Calculated properties

According to HSE06 on r2SCAN geometries, an O atom (bonded to 4 In; 2.68 Å from the defect) at interstitial H (charge -1; as H on metal; nearest metals In at 1.9 Å, In at 2.0 Å, In at 2.7 Å, In at 2.9 Å and In at 3.5 Å) in non-crystalline In–Ga–Zn oxide with [In]:[Ga]:[Zn] = 4:1:1 (remark: such values missed their lab check; a learned potential made the glass; usually not the lowest form at this charge) has a ¹⁷O C_Q of -2.92 MHz. At the PBEsol ΔSCF on r2SCAN+rVV10 geometries level, a C atom (in C5O5W; bonded to O and W; C-O 1.13 Å, C-W 2.04 Å) of the adsorbed product of the step W(CO)6 → W(CO)5* + CO* on bare Pt(111) (coverage 0.94 per nm²) (remark: its lab check passed, but had no case like this; the program warned about the relaxation's electronic state; the product may have lower forms; a charge-transfer final state, so the main line may lie higher) shows a C 1s core-level binding energy relative to E_F (calibrated against one experimental peak) of 285.98 eV. At the r2SCAN + defect scattering theory level, the V_Al-N_i associate in Al2Ti in No. 65 (V_Al on the 2b site, cell setting with a < b) (remark: not checked against measurements) shows a direction-averaged residual resistivity per atomic percent in the dilute limit of 22.2 μΩ cm per at.%, a dilute-limit defect resistivity per at.% for current along a of 14.4 μΩ cm per at.%, a Δρ_0,b/c in the dilute limit of 21.2 μΩ cm per at.% and a Δρ_0,c per at.% in the dilute limit of 31.1 μΩ cm per at.%. At the DFT-r2SCAN level, BAs in F-43m (in compression along [100], other stresses relaxed) shows a stored elastic energy at 12% strain in compression of 157.0 meV atom⁻¹, a stored elastic energy at 14% strain in compression of 209.3 meV atom⁻¹, a stored elastic energy at 16% strain in compression of 266.5 meV atom⁻¹, a stored elastic energy at 18% strain in compression of 328.1 meV atom⁻¹, a stored elastic energy at 20% strain in compression of 393.0 meV atom⁻¹ and a stored elastic energy at 22% strain in compression of 460.9 meV atom⁻¹. According to HSE06 (relaxed in HSE06), oxygen vacancy (V_O) in amorphous indium zinc oxide with In:Zn = 5:1 (sample size 19 (sites that can act as electron traps), Fermi level at E_C) (remark: a learned potential made the glass; not checked against measurements) has a fraction of sites with stable charge state +2 of 95 % and a fraction of sites with stable charge state 0 of 5 %. According to rev-vdW-DF2//r2SCAN+rVV10, the removal of one surface atom as CF4(g) on initially bare diamond(100), with symmetric dimers (2×1), after adsorbing 4.0 HF per nm² (1.01 nm² surface cell) (remark: not checked against measurements; an upper bound; r2SCAN+rVV10's magnetism here may be an artefact) has a lowest-energy removal cost among the sites examined, any ligands taken off the surface of 13.10 eV. According to DFT-HSE06, the Cu_i-Mg_Hf associate in baddeleyite-type hafnium oxide (charge 0, spin 1/2, about C1 symmetry, nucleus: Hf with 7 O at 2.00 to 2.28 Å, 3.77 Å from the atom with the most spin) (remark: hardly checked against measurements for such a metal; the isotropic part lacks core polarization) has an isotropic hyperfine coupling constant of ¹⁷⁷Hf of 4.03 MHz and a ¹⁷⁷Hf dipolar HFC A_dip (A∥ = A_iso + 2A_dip) of 0.76 MHz. At the DFT-HSE06 level, La on Al's site next to Zr on Al's site in α-Al2O3 in R-3c (in its lowest form at each charge) (remark: the supercell may bias an open shell's anisotropy; not checked against measurements) shows a minimum principal component of the elastic dipole tensor for q = 0 (positive = expansive) of 33.0 eV, an intermediate eigenvalue of the elastic dipole tensor in charge state 0 (positive for lattice expansion) of 58.2 eV and a highest principal component of the elastic dipole tensor, P_max (charge state 0, positive for expansion of the host) of 58.2 eV. According to PBEsol on r2SCAN geometries, In migration by the vacancy mechanism in ZrC in Fm-3m (on Zr's site, paired with a vacancy of Zr) (remark: not checked against measurements) has a binding energy of the solute–vacancy pair (positive values mean binding) of 3.27 eV. According to B3LYP-D4/C-PCM, aqueous Si-Ge scission with F⁻ as the etching species (SiH2F-GeH3 cluster for SiGe) (microsolvated by 3 extra waters, 1 mol/L etchant, associative route) (remark: this method missed its lab check; ωB97M-V's barriers for Ge and SiGe are far above those from measured etch rates) has a Gibbs free energy increase at 25 °C between the two points that define the ωB97M-V barrier of 46.7 kJ mol⁻¹. At the DLPNO-CCSD(T)/CBS//B3LYP-D4 plus ωB97M-V/SMD solvation level, the reaction HF + Zn(OH)(SH)(H2O)2 → H2S + ZnF(OH)(H2O)2 in aqueous solution (1 M undissociated species in pure water, implicit solvent only) (remark: checked against only a few measurements; the continuum hydrates HF too weakly) shows a change in Gibbs energy on reaction at 25 °C of -2.3 kJ mol⁻¹. At the r2SCAN+rVV10 level, Na_Al in ordered AlSb0.75As0.25 in No. 215 (alloy with an ordered atomic arrangement) (remark: this charge state isn't settled) shows a Q_Bader(Na), q = 0 of 0.78 e. According to PBEsol ΔSCF on HSE06 geometries, an O atom (bonded to 2 Si at 1.62 to 1.63 Å with an angle of 137°; 3.5 Å from the defect's centre; 3.0 Å into the amorphous SiO2 from the interface) at a Si dangling bond (backed by three Si, a centre of the Pb family) with added NH2 (charge 0; 0.1 Å into the amorphous SiO2 from the interface) in a stack of SiO2 on (001) silicon (model 3) (remark: atoms' shifts narrowly missed their lab check; one small model of the interface) has a defect-induced shift in the O 1s binding energy of the same atom of 0.09 eV, an O 1s initial-state shift referenced to the same atom without the defect of 0.17 eV and a final-state (screening) contribution to the O 1s binding energy shift relative to the same atom in the defect-free structure of -0.08 eV. According to DFT-r2SCAN, V_Al in rhombohedral perovskite lanthanum aluminate (spin-polarized, total moment 1 μB at charge state 0 and 0 μB at charge state -1) (remark: the same atoms are lower as another defect; one charge is never the lowest (negative U); the spin is unsure; such barriers missed their lab check, and real ones can be far lower) has a ΔE_b for electron capture, q = 0 (classical, from potential energy curves along the configuration coordinate) of 2.12 eV. According to HISS, N on O's site near the interface of amorphous HfO2 on amorphous InGa3Zn2O8 (1.5 Å into the amorphous InGa3Zn2O8 from interface 1, at a site bonded to 2 Ga + 1 Hf) (remark: one site in one model; a metastable level in HSE06; the glass itself may hold the carrier; includes a wider rearrangement of the stack; not converged with the cell's size; an unsure charge correction; the same calculation in HSE06 missed its lab check) has an ε(+2/+1) − E_VBM, a-InGa3Zn2O8 of 3.60 eV. According to RPBE ΔSCF on r2SCAN+rVV10 geometries, an N atom (in C10H28N5Ta; bonded to 2 C and Ta; N-C 1.32 to 1.47 Å, N-Ta 2.23 Å) of reacted Ta(NMe2)5 (split into C10H28N5Ta (on Ir and O) and 2 × H (on Ir)) on Ir(111) surface with a 1/4 ML (2×2) oxygen overlayer in fcc hollow sites (coverage = 0.98/nm2) (remark: not checked against measurements; other products may be lower) has a core-level N 1s binding-energy shift (relative to N bonded to 2 C and Ta in gaseous Ta(NMe2)5, a mean over 5 such atoms, after adding the adsorbate-free surface's work function) of 0.17 eV.